{"formula": "MoP2", "sg": "Cmc21", "case": "Pt substituting for Mo, 1 in 12", "xc": "hybrid DFT (HSE06)", "density of states within about 0.4 eV of the Fermi energy [states/eV per atom]": 0.153}
{"formula": "indium gallium platinum oxide (In6Ga2PtO8)", "sg": "Fm-3m", "xc": "LC-ωPBE", "calculated largest energy gap near the Fermi level [eV]": 6.137, "calculated electronic gap between occupied and empty levels [eV]": 6.137}